Calculated properties

Ag1 Al1 Si1 Te4 in I-4 | DD-RSH-CAM with spin-orbit coupling | calculated bandgap difference (lowest direct − fundamental, DD-RSH-CAM) 0.74 eV
InNb3O9 in C2/c, (100) surface | the study of adsorption in HSE06 (starting from r²SCAN's structures) | ΔE_ads(OH) at the HSE06 level 1.01 eV